DFT results

We ran HSE on thoreaulite (SnTa2O6) and found that its ε∞ is 5.21, its optical index n is 2.28, its birefringence magnitude is 0.167, its reflectivity below the band gap is 0.153 and its electronic contribution to the polarizability is 16.3 Å³ per formula unit. Measurements on it find a refractive index of 2.499 (at 589 nm, greatest principal value). When CuMgO2 (Cmme, no. 67) is calculated with r2SCAN and HSE06, the ε∞ is 4.70, the ionic dielectric constant ε_ion is 6.78, the optical index n is 2.17, the birefringence magnitude is 0.237, the reflectivity below the band gap is 0.136 and the electronic contribution to the polarizability is 4.97 Å³ per formula unit. We ran r2SCAN and r2SCAN+rVV10 on OsO3F2 (P21/c) and found that its ε∞ is 3.26, its ionic dielectric constant ε_ion is 3.34, its optical index n is 1.81, its birefringence magnitude is 0.136, its reflectivity below the band gap is 0.082 and its electronic contribution to the polarizability is 7.82 Å³ per formula unit. When Rb2LiVS4 (Fddd) is calculated with HSE, the ε∞ is 3.66, the optical index n is 1.91, the birefringence magnitude is 0.125, the reflectivity below the band gap is 0.098 and the electronic contribution to the polarizability is 24.3 Å³ per formula unit. We ran r2SCAN+U and HSE06 on BiMn2O2(PO4) (Pnma, no. 62) and found that its ε∞ is 3.58, its ionic dielectric constant ε_ion is 12.3, its optical index n is 1.89, its birefringence magnitude is 0.118, its reflectivity below the band gap is 0.095 and its electronic contribution to the polarizability is 14.6 Å³ per formula unit. We ran r²SCAN on ZnSbAsO6 (P-31c, no. 163) and found that its ε∞ is 3.96, its ionic dielectric constant ε_ion is 9.33, its optical index n is 1.99, its birefringence magnitude is 0.166, its reflectivity below the band gap is 0.110 and its electronic contribution to the polarizability is 11.5 Å³ per formula unit. We ran HSE on Ag2GaAlSe4 (I-4, no. 82) and found that its ε∞ is 6.36, its optical index n is 2.52, its birefringence magnitude is 0.049, its reflectivity below the band gap is 0.187 and its electronic contribution to the polarizability is 29.8 Å³ per formula unit. When Na2ZnSi2O6 (Fdd2, no. 43) is calculated with r²SCAN, the ε∞ is 2.50, the ionic dielectric constant ε_ion is 3.36, the optical index n is 1.58, the birefringence magnitude is 0.008, the reflectivity below the band gap is 0.051 and the electronic contribution to the polarizability is 11.2 Å³ per formula unit.